Simulation summary

Calculations on the P_O defect in indium gallium zinc oxide (InGaZnO4) (P2/m) (Ga and Zn ordered in rows, charge +2, spin 1/2, on the O site with 2 Ga and 2 Zn at a mean 2.03 Å, about C1 symmetry, nucleus: O with 1 Ga at 1.97 Å and 3 In at 2.18 to 2.38 Å, 2.73 Å from the atom with the most spin) with r²SCAN on HSE06 geometries (remark: this charge is never the stable one) yield a ¹⁷O CQ of -1.73 MHz and a Voronoi spin population of the atom of 0.054 electrons.

With LAK on r²SCAN geometries, we obtain for a Zn atom (neighbours O at 1.90, 1.97 and 2.01 Å; H at 1.65 Å; nearest metal Ga at 2.89 Å; 1.65 Å from the defect) at interstitial H (charge -1; as H on metal; nearest metals Zn at 1.7 Å, Ga at 1.7 Å, Zn at 2.3 Å, Zn at 2.7 Å and Ga at 3.1 Å) in amorphous In-Ga-Zn-O (In:Ga:Zn = 4:1:1) (remark: such values missed their lab check; a learned potential made the glass; usually not the lowest form at this charge) a ⁶⁷Zn quadrupolar coupling constant C_Q of -18.2 MHz and an EFG tensor asymmetry of 0.74.

Calculations on Pt on Si's site next to Sn on Si's site in diamond cubic Si (Fd-3m) (net spin 0 μB at charge 0 and 1 μB at charge -1) with r²SCAN + one-dimensional multiphonon theory with HSE06 coupling (remark: the spin is unsure; such values missed their lab check badly, and real capture can be far faster) yield a direct non-radiative multiphonon capture cross-section for electrons at 300 K, defect initially in charge state 0 of 4.7e-16 cm².

With HSE06 on r²SCAN geometries, we obtain for an O atom (neighbours Ga at 1.82 Å (which has 3 O), Ga at 2.01 Å (5 O), In at 2.28 Å (6 O), Zn at 2.28 Å (4 O); 5.49 Å from the defect) at an O vacancy (charge +1; the missing O was bonded to 1 Ga and 3 Zn; nearest metals Zn at 2.1 Å, Zn at 2.2 Å, Zn at 2.5 Å, Ga at 2.5 Å and Ga at 3.1 Å) in amorphous In-Ga-Zn-O (In:Ga:Zn = 1:3:6) (remark: not checked against measurements; a learned potential made the glass; this form is never the stable one in HSE06) a ¹⁷O a_iso of -19.8 MHz, a smallest-magnitude principal value of the ¹⁷O hyperfine tensor of -7.6 MHz, a ¹⁷O hyperfine principal value (intermediate in magnitude) of -7.7 MHz and an oxygen-17 principal hyperfine parameter A of largest magnitude of -44.1 MHz.

Calculations on the aqueous cleavage of the Si-H bond of Si(SiH3)F2-H (a cluster model of silicon) by HF2⁻ (3 further explicit waters, etchant at 1 mol/L, associative path) with r²SCAN-D4/SMD//B3LYP-D4 (remark: this method missed its lab check) yield a Gibbs free energy barrier at 25 °C (largest rise from the reactants or any preceding minimum) of 29.4 kJ mol⁻¹ and a base-10 logarithm of the per-bond Eyring rate in s⁻¹ at 25 °C and an etchant concentration of 1 mol L⁻¹ of 7.6.

With hybrid DFT (HSE06), we obtain for V_O in the m-HfO2(010)/Mo(110) stack (two Mo(110) electrodes, O excess of 5.6 nm⁻²) (in m-HfO2, 4.3 Å from the outermost atomic plane of the electrode at interface 2, coordinated by 4 Hf, 9.4×10¹³ cm⁻²) (remark: one site in one model; only metastable here; unstable Bader basins) a Bader electrons gained by the electrode from the defect of 0.02.

With rev-vdW-DF2, we obtain for Ru(CH2CHCHCH)(PhEt) adsorbed on Ru(0001) (PhEt: ethylbenzene) a shortest bond between an Ru atom of the adsorbate and an Ru atom of the surface of 2.57 Å, a shortest C–Ru bond length between adsorbate and surface of 2.10 Å, a shortest H–Ru bond length between adsorbate and surface of 1.94 Å, a longest intra-adsorbate C-C bond length of 1.52 Å, a longest Ru-C bond length in the adsorbate of 2.30 Å and a r(C–H) within the adsorbate of 1.16 Å.

Calculations on the reaction C-H* + RuO4 → C-(RuO4·H)* on methylated a-SiO2 slab modeling SiOCH, bearing 2.8 Si-CH3 groups and 1.4 OH groups per nm² (surface cell area 1.45 nm², p = 10 Pa) with transition-state theory on r²SCAN+rVV10 (remark: this method missed its lab check on sticking probabilities; a lower, reacted state exists; one patch of a glass that a learned potential made; the slab may have a lower form) yield a log10 of net reaction events per site per second at 150 °C, disregarding competing reactions of -8.9, a log10 of net reaction events per site per second at 250 °C, disregarding competing reactions of -7.2, a log10 of net reaction events per site per second at 350 °C, disregarding competing reactions of -6.0 and a log10 of net reaction events per site per second at 450 °C, disregarding competing reactions of -5.2.